{"compound": "OH-terminated α-cristobalite SiO2(101) with 4.9 single Si-OH groups per nm²", "system": "band of the umbrella of CH3 bonded to C (one mode per cell) at the reacting site after the step O-H* + Si(nPr)(OMe)3 → O-Si(nPr)(OMe)2* + MeOH, 1.6 nm² cell", "method": "rev-vdW-DF2", "remark": "not checked against measurements; the product may have lower forms", "IIR per cell (E ⊥ surface) [km/mol]": 0.8}
{"compound": "hydrogen-terminated silicon (100)-(2×1) with one hydrogen atom at each end of every dimer", "system": "band of the rock of CH2 bonded to C and N (mixed with the rock of CH3 bonded to C; one mode per cell) at the reacting site after the step Si-H* + Hf(NEtMe)4 → Si-NEtMe* + HfH(NEtMe)3, 1.2 nm² cell", "method": "PBEsol", "remark": "not checked against measurements; the product may have lower forms; rough, from few k-points", "infrared intensity per cell, sum of the two in-plane polarizations [km/mol]": 4.8}